DFT results

At the transition-state theory on ωB97M-V//r2SCAN+rVV10 level, the reaction O-H* + Ru(tmm)(CO)3 → O-Ru(CO)3(tmm·H)* (Ru(tmm)(CO)3 = tricarbonyl(trimethylenemethane)ruthenium) at a full inhibitor layer of butylphosphonic acid (bound by BuPO3H2 + OH* → PC4H10O3* + H2O; 0.7 per nm²) on methyl-terminated amorphous SiO₂ with residual OH (2.8 Si-CH₃ and 1.4 OH per nm²), a model of SiOCH (cell footprint 1.45 nm², gas pressure set to 10 Pa) (remark: not checked against measurements; one patch of a glass that a learned potential made; the slab may have a lower form; with estimated vibrations) shows an Arrhenius activation energy referenced to the adsorbed state at 250 °C of 1.71 eV, a log10 of the forward rate constant from the adsorbed state (s⁻¹) at 250 °C of -3.4, a log10 of the rate constant of the reverse reaction in s⁻¹ at 250 °C of 1.1 and a log10 of forward reaction events per site per second at 250 °C, disregarding the reverse reaction of -11.6.
According to transition-state theory on optB88-vdW//r2SCAN+rVV10, the reaction HfCp(NMe2)3 → C11H22HfN3* + H* (by C-H scission; HfCp(NMe2)3 = (cyclopentadienyl)tris(dimethylamido)hafnium) at a full inhibitor layer of acetic acid (bound by AcOH → C2H3O2* + ½ H2; 7.6 per nm²) on bare Ru(0001) (1.57 nm² cell, gas at 10 Pa) (remark: not checked against measurements; from a constrained structure, not a true saddle; the inhibitors move aside, over an unknown barrier; with estimated vibrations) has an Arrhenius activation energy referenced to the adsorbed state at 250 °C of 4.57 eV, a log10 of the forward rate constant from the adsorbed state (s⁻¹) at 250 °C of -35.7 and a log10 of the reactive sticking probability at 250 °C of -48.4.
At the transition-state theory on rev-vdW-DF2//r2SCAN+rVV10 level, the reaction N-H* + IiPr → N* and (IiPr·H)* (IiPr = 1,3-diisopropylimidazol-2-ylidene) on amorphous Si₃N₄ with 4.3×10¹⁴ cm⁻² NH₂ and 4.3×10¹⁴ cm⁻² NH (cell footprint 2.33 nm², gas pressure set to 10 Pa) (remark: this method missed its lab check on sticking probabilities; its edge-sharing tetrahedra may be unusually reactive; one patch of a glass that a learned potential made; the slab has a lower form) shows an Arrhenius activation energy referenced to the adsorbed state at 250 °C of 0.40 eV, a log10 of the forward rate constant from the adsorbed state (s⁻¹) at 250 °C of 8.5, a log10 of the rate constant of the reverse reaction in s⁻¹ at 250 °C of 12.0 and a log10 of forward reaction events per site per second at 250 °C, disregarding the reverse reaction of 3.8.
According to transition-state theory on HSE06-D3(BJ)//r2SCAN+rVV10, the reaction O-[C3H9Si]* + HfCpCl3 → O-Hf(C5H5)Cl2* + [C3H9Si]Cl (HfCpCl3 = trichloro(cyclopentadienyl)hafnium) at a full inhibitor layer of (dimethylamino)trimethylsilane (bound by SiMe3(NMe2) + H* → SiC3H9* + C2H7N; 2.5 per nm²) on amorphous HfO₂ surface with an OH density of 6.7 nm⁻² (cell footprint 1.19 nm², gas pressure set to 10 Pa) (remark: not checked against measurements; from a constrained structure, not a true saddle; one patch of a glass that a learned potential made; the products lie above the transition state; with estimated vibrations) has an Arrhenius activation energy referenced to the adsorbed state at 250 °C of 0.60 eV, a log10 of the forward rate constant from the adsorbed state (s⁻¹) at 250 °C of 6.2 and a log10 of the reactive sticking probability at 250 °C of -3.8.
At the transition-state theory on optB88-vdW//r2SCAN+rVV10 level, the reaction [C6H5O]* + MoCl5 → Cl* + [C6H5O]MoCl4 at a full inhibitor layer of phenol (bound by phenol + OH* → C6H5O* + H2O; 3.6 per nm²) on amorphous Al₂O₃ surface with an OH density of 7.2 nm⁻² (cell footprint 1.11 nm², gas pressure set to 10 Pa) (remark: not checked against measurements; from a constrained structure, not a true saddle; one patch of a glass that a learned potential made; the constraint may raise the top; the products lie above the transition state; the slab has a lower form; with estimated vibrations) shows an Arrhenius activation energy referenced to the adsorbed state at 400 °C of 0.89 eV, a log10 of the forward rate constant from the adsorbed state (s⁻¹) at 400 °C of 3.6 and a log10 of the reactive sticking probability at 400 °C of -7.6.
According to transition-state theory on rev-vdW-DF2//r2SCAN+rVV10, the reaction [C4H9S]* + Hf(NMe2)4 → NMe2* + [C4H9S]Hf(NMe2)3 (Hf(NMe2)4 = tetrakis(dimethylamido)hafnium) at a full inhibitor layer of butanethiol (bound by BuSH → C4H9S* + ½ H2; 5.6 per nm²), less one molecule per cell, on pristine (100) surface of TiN (cell footprint 1.78 nm², gas pressure set to 10 Pa) (remark: not checked against measurements; from a constrained structure, not a true saddle; its electronic state is in doubt; the reference layer relaxed to a lower form; with estimated vibrations) has an Arrhenius activation energy referenced to the adsorbed state at 250 °C of 3.55 eV and a log10 of the forward rate constant from the adsorbed state (s⁻¹) at 250 °C of -26.4.
According to transition-state theory on rev-vdW-DF2//r2SCAN+rVV10, the reaction Mo(CO)6 → Mo(CO)5* + CO* at a full inhibitor layer of acetylacetone (enol) (bound by Hacac → C5H7O2* + ½ H2; 2.7 per nm²), less one molecule per cell, on bare tungsten(110) (cell footprint 1.48 nm², gas pressure set to 10 Pa) (remark: not checked against measurements; with estimated vibrations) has an Arrhenius activation energy referenced to the adsorbed state at 250 °C of 0.54 eV, a log10 of the forward rate constant from the adsorbed state (s⁻¹) at 250 °C of 7.9, a log10 of the rate constant of the reverse reaction in s⁻¹ at 250 °C of 12.6 and a log10 of forward reaction events per site per second at 250 °C, disregarding the reverse reaction of 4.2.
According to transition-state theory on optB88-vdW//r2SCAN+rVV10, the reaction aniline → NHPh* + H* (by N-H scission) on bare copper(100) (cell footprint 1.01 nm², gas pressure set to 10 Pa) (remark: r2SCAN+rVV10 missed its lab check on sticking probabilities) has an Arrhenius activation energy referenced to the adsorbed state at 250 °C of 1.01 eV, a log10 of the forward rate constant from the adsorbed state (s⁻¹) at 250 °C of 3.2, a log10 of the rate constant of the reverse reaction in s⁻¹ at 250 °C of 5.2 and a log10 of the reactive sticking probability at 250 °C of -6.3.